{"compound": "3R-gallium selenide", "system": "2D sheet, 1 layer", "method": "r2SCAN meta-GGA", "remark": "doubtful: it includes the strain energy of another functional's geometry", "formation energy [eV/atom]": -0.68}